barium molybdenum fluoride (BaMo₂F₈) (No. 71), neutral vacant F site (site 1 of 3), 33-atom supercell, referenced to the pure elements | DFT-HSE06 (remark: not the ground state) | defect formation energy: 5.54 eV
barium nickel tin antimonide (BaNi₂SnSb) (No. 129) | DFT-r2SCAN | lattice constant a: 4.549 Å | lattice constant c: 10.57 Å
ZrSn2Se6 (P-3m1) | HSE06+D3(BJ) | calculated widest gap near the Fermi level: 1.114 eV | calculated gap between filled and empty levels: 1.114 eV
barium chromium sulfide (BaCrS₂) (No. 129), (1 0 0) facet, slab thickness = 4.5 Å | DFT-PBEsol | mean distance to the nearest neighbour: 2.495 Å | distance between the film's outermost nuclei: 2.543 Å | shortest distance between two atoms: 2.329 Å